With r2SCAN+rVV10, we obtain for a (1 1 0)-oriented surface of strontium calcium fluoride (SrCaF4) (Cmc21, No. 36) a specific surface energy of 0.7 J/m2.